An N atom (in C9H24HfN3; bonded to 2 C and Hf; accepting an H bond from N) of the adsorbed product of the step N-H* + Hf(NEtMe)4 → N-Hf(NEtMe)3* + HNEtMe on α-cristobalite SiO2(101) with a surface NH2 density of 4.9 nm⁻² (surface concentration Γ = 0.61 nm⁻²) was studied in r²SCAN+rVV10 (remark: one of several forms of this termination; the surface is metastable, as it has a lower form; the product may have lower forms), where its nitrogen–carbon bond length equals 1.46 angstrom, its nitrogen–hafnium bond length equals 2.06 angstrom, its H-to-acceptor distance in the hydrogen bond received from nitrogen equals 2.09 angstrom and its vertical position with respect to the top non-H surface atom prior to adsorption equals 2.2 angstrom.